Formula	Space group	Method	Remark	E_f [eV per atom]
trigonal CaGeSeO6	P312	PBEsol	-	-1.69
PtAg8	I4/mmm	HSE06	-	-0.02
SrCaN4	C2	WC	doubtful: it includes the strain energy of another functional's geometry	-0.86
Sn6AsTe3S2	C2/m	TM	doubtful: it includes the strain energy of another functional's geometry	-0.31
orthorhombic In6AsSb5	Amm2	MACE-MPA-0 (machine-learned potential)	doubtful: it relaxed to a cell whose proportions differ from the given one's by over 8%	-0.01
tetragonal BaPdSn3	I4mm	PET-OMat-S (machine-learned potential)	-	-0.64
monoclinic MoPt2S5Te	Cm	MS-B86bl	doubtful: it includes the strain energy of another functional's geometry	-0.21
BaMg2Ga6	Immm	PET-OMat-S (machine-learned potential)	-	-0.25
trigonal Rb3Te2Se	P3	r2SCAN	-	-1.05
orthorhombic La2AuCu	Pmn21	r2SCAN	-	-0.53
orthorhombic Hf3ZrMo2Si4	Amm2	PBEsol	-	-0.84
tetragonal VPtGa	I4mm	optB86b-vdW	doubtful: it includes the strain energy of another functional's geometry	-0.45